Calculated properties

The (001) surface of Sc2BiO (P4/nmm) (8.3 Å film) was studied in DFT-LDA, where its calculated band gap equals 0.0 eV.

Within r2SCAN+D4, silver sulphite (001) (P2₁/c) (film thickness 9.4 Å) is found to have a calculated band gap of 2.9 eV. In experiments on bulk Ag2SO3 (P21/c), the optical gap is 3.31 eV (powder, UV-vis diffuse reflectance).

Within r2SCAN+rVV10, Nb₂O₂F₃ (001) (C2/c) (film thickness 13.4 Å) is found to have a calculated band gap of 0.0 eV.

CaAu₂GaAl (100) (P4/nmm) (film thickness 8.6 Å) was studied in HSE06 hybrid DFT, where its calculated band gap equals 0.0 eV.

Within HSE06 hybrid DFT, a (101̄0)-oriented film of Mg₃Sc₃Pd₂Au (film thickness ~12 Å, plane indexed on the ordered lattice, Ca replacing the outermost Mg atoms) is found to have a calculated band gap of 0.0 eV.

SrZrSb2O8 (Cmmm) was studied in r2SCAN meta-GGA, where its calculated band gap equals 2.0 eV.

K₂HSBr (P2₁/m) was studied in PBEsol+D3(BJ), where its calculated band gap equals 3.3 eV.

Within HSE06 hybrid DFT, Ca₂SF₂ (I4/mmm) is found to have a calculated band gap of 4.4 eV.

Pt₂CuGa (100) (I4/mmm) (film thickness 6.0 Å) was studied in HISS+SOC, where its calculated band gap equals 0.0 eV.

Ca₂AuGa (110) (P4/mmm) (film thickness 5.0 Å) was studied in GGA-PBEsol, where its calculated band gap equals 0.0 eV.

The (11-20) surface of La3GeS2 (P-3m1) (6.4 Å film) was studied in r2SCAN meta-GGA, where its calculated band gap equals 0.0 eV.

Np₂Pd₂In (100) (P4/mbm) (film thickness 3.8 Å) was studied in GGA-PBEsol (remark: not the ground state), where its calculated band gap equals 0.0 eV.

InAl₄PAs₄ (010) (Cm) (film thickness 4.0 Å) was studied in HSE06 hybrid DFT, where its calculated band gap equals 2.6 eV.

Within HSE03, the (11-20) surface of CdHgTe2 (P3m1) (9.2 Å film) is found to have a calculated band gap of 1.7 eV.

Within r2SCAN+rVV10, Mg4SnTe5 (Imm2) is found to have a calculated band gap of 1.4 eV.

The (110) surface of Sc4Pd5Ag (P4/mmm) (7.0 Å film) was studied in HSE06 hybrid DFT, where its calculated band gap equals 0.0 eV.

Au6InSb (Pmm2) was studied in DFT-LDA, where its calculated band gap equals 0.0 eV.

Mg2CrFeAl2O8 (Imm2) was studied in optPBE-vdW (remark: not the ground state), where its calculated band gap equals 0.0 eV.

Ta₂NbW₃Mo₆ (001) (Immm) (film thickness 6.7 Å) was studied in HSE06 hybrid DFT, where its calculated band gap equals 0.0 eV.

CaIn₃Bi₂ (100) (C2/c) (film thickness 10.6 Å) was studied in r2SCAN+SOC, where its calculated band gap equals 0.0 eV.

Cd₃Sn₂PbAs₃Sb₃ (Cm) was studied in DFT-LDA, where its calculated band gap equals 0.0 eV.

Within HSE06 hybrid DFT, Nb₃CrAl₂C₂ (112̄0) (P3m1) (film thickness 4.6 Å) is found to have a calculated band gap of 0.0 eV.

Cu₂SiSeTe₂ (Cmc2₁) was studied in HSE06 hybrid DFT, where its calculated band gap equals 1.0 eV.

CaMg₃Nb₂N₆ (P1) was studied in HSE06 hybrid DFT, where its calculated band gap equals 2.3 eV.